{"formula": "Ti2Zr2TeSe4S3", "sg": "Pm, No. 6", "xc": "r²SCAN+rVV10", "remark": "doubtful: it includes the strain energy of another functional's geometry", "energy of mixing from ZrTiSe2S2 and ZrTiTe2Se2 in the P2/m structure [meV/atom]": 2.905}
{"formula": "TiZrTeSe2S", "sg": "P2/m, No. 10", "xc": "MACE-MPA-0 (machine-learned potential)", "remark": "doubtful: it includes the strain energy of another functional's geometry", "energy of mixing from ZrTiSe2S2 and ZrTiTe2Se2 in the P2/m structure [meV/atom]": 15.19}